- CsRbS (F-43m): HSE formation energy -1.1 eV per atom
- Sr2P2O2S3 (C2/m, No. 12): GGA-PBEsol formation energy -1.6 eV per atom
- NbRuIrCu (Pmmm, No. 47): SCAN formation energy -0.2 eV per atom
- KGaSSe (C2/m, No. 12): r²SCAN+rVV10 formation energy -1.0 eV per atom
- ZnIn2SiN4 (I-42m, No. 121): HSE formation energy -0.3 eV per atom
- K2SbO3F (I4mm): RPA@r²SCAN formation energy -2.0 eV per atom
- CdHgZnS3 (Pmm2): GGA-PBEsol formation energy -0.5 eV per atom
- AgZnAlS3 (Cm): r²SCAN+D4 (remark: doubtful: it includes the strain energy of another functional's geometry) formation energy -0.9 eV per atom
- ZrW3Ge2 (I4mm, No. 107): GGA-PBEsol formation energy -0.1 eV per atom
- RuPtNiAl3 (P4mm, No. 99): SevenNet-l3i5 (machine-learned potential) formation energy -0.8 eV per atom
- LaYNb2O8 (I-4, No. 82): r²SCAN formation energy -3.5 eV per atom
- In2SiSTe2 (P3m1, No. 156): HSE formation energy -0.1 eV per atom
- Cu2IrGa (P4/mmm, No. 123): GGA-PBEsol formation energy -0.2 eV per atom
- ordered Na0.5Li0.5O (P63/mmc, No. 194): GGA-PBEsol formation energy -1.3 eV per atom
- ordered CdS0.75Se0.25 (P3m1, No. 156): TPSS formation energy -0.6 eV per atom
- Be2CuInS4 (I-42m, No. 121): PET-MAD-S 1.6 (machine-learned potential) formation energy -0.9 eV per atom
- ilmenite-type zinc metasilicate: HSE formation energy -2.3 eV per atom [experiment: ZnSiO3 (phase not stated): formation enthalpy -1262 kJ/mol]
- Mg2Hg3S4Te (R3m): r²SCAN+SOC (remark: doubtful: it includes the strain energy of another functional's geometry) formation energy -0.7 eV per atom
- Mg2SnGeSe6 (R3): DFT-LDA (remark: doubtful: it includes the strain energy of another functional's geometry) formation energy -0.6 eV per atom
- AgAlSe2 (silver aluminum selenide) (Pmn21, No. 31): MS1 formation energy -0.6 eV per atom
- Na2SrPbBr6 (R3, No. 146): DFT-LDA formation energy -1.8 eV per atom
- ZrPtPdIn (F-43m, No. 216): rSCAN formation energy -0.9 eV per atom
- CdSbO2I (P21/m, No. 11): r²SCAN formation energy -1.2 eV per atom
- MnHfN2 (P3m1, No. 156): DFT-LDA formation energy -1.3 eV per atom
- MgBePH (P3m1): r²SCAN+D3(BJ) (remark: doubtful: it includes the strain energy of another functional's geometry) formation energy -0.4 eV per atom
- BaZnGe (P-6m2): SCAN formation energy -0.5 eV per atom
- CoLi7 (I4/mmm, No. 139): MACE-MPA-0 (machine-learned potential) formation energy 0.2 eV per atom
- GeBi2Te4 (R-3m, No. 166): PET-OMat-S (machine-learned potential) (remark: doubtful: it includes the strain energy of another functional's geometry) formation energy -0.2 eV per atom [experiment: formation enthalpy -149.8 kJ/mol (298 K, EMF)]
- ScZr2N2 (Immm, No. 71): rSCAN (remark: doubtful: it includes the strain energy of another functional's geometry) formation energy -1.7 eV per atom
- Cd2Ga2O5 (R3m, No. 160): SCAN+rVV10 (remark: doubtful: it includes the strain energy of another functional's geometry) formation energy -1.6 eV per atom
- Pb2ZnSn2S5 (R-3m, No. 166): PET-OMat-S (machine-learned potential) formation energy -0.5 eV per atom
- Ca2AlNbO6 (Fm-3m, No. 225): r²SCAN+D3(BJ)-ATM formation energy -3.3 eV per atom